Formula; Symmetry; Method; Heat of formation [eV per atom]
CuRhO2; P63/mmc, No. 194; r²SCAN; -0.79